Calculated properties

r2SCAN meta-GGA run on asymmetric 27.8° grain boundary (2 -8 7)/(-10 4 1) (Σ13) in L12 Al3Sc finished: largest interstitial site radius, center to nearest nucleus = 2.33 Å